Computed values

crystal	system	method	remark	passivation reaction energy (negative if exothermic) exchanging atoms with Cl2 molecules and O2 molecules (Fermi level at mid-gap of monolayer WSe2) [eV]
an O dangling bond (backed by two Al) with Cl in place of the O near the interface of amorphous Al2O3 on monolayer WSe2	1.3 Å into the amorphous Al2O3 from interface 1	HSE06+D3(BJ)	one site in one model; the defect moves or rebonds away from this site; includes a wider rearrangement of the stack; not checked against measurements	1.45